Simulation summary

In$_2$GeSe$_4$ (I222, No. 23), neutral vacancy on the Se sublattice, Se-rich limit | r2SCAN+rVV10 | formation energy E$_f$: 1.7 eV